Calculated properties

At the DFT (r2SCAN) level, Ir-193 Moessbauer spectrometry of CaIrF6 (R-3) shows an isomer shift against Ir metal (Ir) of -1.75 mm/s.
At the DFT (r2SCAN) level, Ir-193 Moessbauer spectrometry of La4IrGe3 (Pmm2) shows an isomer shift against Ir metal (Ir) of 1.41 mm/s.
At the DFT (r2SCAN) level, Ir-193 Moessbauer spectrometry of La2IrSn2 (C2/m) shows an isomer shift against Ir metal (Ir) of 0.81 mm/s.
At the DFT (r2SCAN) level, the 193Ir Mössbauer spectrum of Co5Ir (P-62m) shows an isomer shift against Ir metal (Ir) of 0.99 mm/s.
At the DFT (r2SCAN) level, Ir-193 Moessbauer spectrometry of SrPtIrO6 (P312) shows an isomer shift against Ir metal (Ir) of 0.62 mm/s.
According to DFT (r2SCAN), the 193Ir Mössbauer spectrum of La2RuIrGe4 (Amm2) has an isomer shift against Ir metal (Ir) of 0.46 mm/s.
According to DFT (r2SCAN), the 193Ir Mössbauer spectrum of TaRhIrGa (I-4m2) has an isomer shift against Ir metal (Ir) of 0.27 mm/s.
At the DFT (r2SCAN) level, the 193Ir Mössbauer spectrum of SrIrGa3 (Cmcm) shows an isomer shift against Ir metal (Ir) of 0.30 mm/s.
According to DFT (r2SCAN), Ir-193 Moessbauer spectrometry of Sr6IrAu3 (P2_1/c) has an isomer shift against Ir metal (Ir) of 2.88 mm/s.
According to DFT (r2SCAN), Ir-193 Moessbauer spectrometry of Mg8RhIr2 (Immm) has an isomer shift against Ir metal (Ir) of 1.11 mm/s.
At the DFT (r2SCAN) level, the 193Ir Mössbauer spectrum of Ca2IrAuN (P4/mmm) shows an isomer shift against Ir metal (Ir) of 1.46 mm/s.
At the DFT (r2SCAN) level, Ir-193 Moessbauer spectrometry of SrIr2Zn5 (Immm) shows an isomer shift against Ir metal (Ir) of 0.76 mm/s.
According to DFT (r2SCAN), Ir-193 Moessbauer spectrometry of TiTaFe2Ir2Al2 (P-4m2) has an isomer shift against Ir metal (Ir) of 1.15 mm/s.
At the DFT (r2SCAN) level, Ir-193 Moessbauer spectrometry of SrRuIrSi2 (I-4m2) shows an isomer shift against Ir metal (Ir) of 0.06 mm/s.
At the DFT (r2SCAN) level, the 193Ir Mössbauer spectrum of SrIrZn2 (Cmcm) shows an isomer shift against Ir metal (Ir) of 0.89 mm/s.
According to r²SCAN+rVV10, Ir-193 Moessbauer spectrometry of Sr2IrBiN (P4/mmm) has an isomer shift against Ir metal (Ir) of 1.85 mm/s.